Calculated properties

YHfAl (P4/nmm) by HSE12s+SOC -> volume 25 Å³/atom
B19′ NiTi by AM05 -> density of states within about 0.2 eV of the Fermi level 0.752 states/eV per atom, mean Fermi velocity 1.976 10⁵ m/s
Ti₂In₂N (R-3m) by PET-MAD-S 1.6 (machine-learned potential) -> energy of formation -1.0 eV/atom
Fe₂Ni₂Tl (R-3m) by r2SCAN -> density of states within about 0.2 eV of the Fermi level 0.837 states/eV per atom, spin polarisation near the Fermi level -63.90 %, largest spin moment on one atom 3.079 μB